Task: estimate the r²SCAN result for a neutral Si vacancy in Ge2SiN4 (I-42d) (28-atom cell, from the pure elements).
Answer: formation energy 10.49 eV